DFT results

When a Zr atom (in C6H18N3Zr; bonded to 3 N, and to 2 Ge of the surface) of the adsorbed product of the step Zr(NMe2)4 → Zr(NMe2)3* + NMe2* on bare Ge(100), with buckled dimers (p(2×2)) (coverage 0.78 per nm²) is calculated with r2SCAN on r2SCAN+rVV10 geometries (remark: the product may have lower forms), the ground-state Bader charge of Zr is 2.11 e.
We ran DFT-r2SCAN on the C_O–La_Zr pair in baddeleyite (ZrO2) (+3 charge state, on the oxygen site with 3 zirconium neighbors between 2.05 and 2.16 Å) and found that its Bader charge on a single Zr atom at 3.2 Å from the defect centre is 2.62 e, its Bader charge on a single Zr atom at 3.3 Å from the defect centre is 2.62 e, its q_Bader(O) averaged over 2 atoms 3.3 Å from the defect center is -1.30 e, its Bader charge on a single O atom at 3.5 Å from the defect centre is -1.32 e, its Bader charge on a single O atom at 3.6 Å from the defect centre is -1.34 e and its Bader charge on a single O atom at 3.7 Å from the defect centre is -1.34 e.